DFT results

Crystal & Symmetry & Case & Method & Remark & Result \\
\hline
rhombohedral La2FeAlO6 & R-3, rhombohedral & - & r²SCAN+U & the crystal is unstable & ΔE for O2 release 6.14 eV per molecule \\
orthorhombic InAsO4 (indium(III) arsenate) & Cmcm, orthorhombic & without spin polarization & r²SCAN+rVV10 & - & theoretical density 5.46 g/cm^3; cohesion energy 4.49 eV atom⁻¹ \\
trigonal FePdSb2 & P-3m1, trigonal & double counting: fixed, bands: r2scan, kelvin: 600 & r²SCAN+DMFT at 600 K with a fixed double counting & - & magnetic-ion PDOS normalized to the total DOS at the poorer DMFT gap edge (0 when the gap is absent or determined by a wide band) 0.00 % \\
orthorhombic ReFeSi & Ama2, orthorhombic & - & r²SCAN & the magnetic order is undecided & net magnetization 0.4 Bohr magnetons per atom \\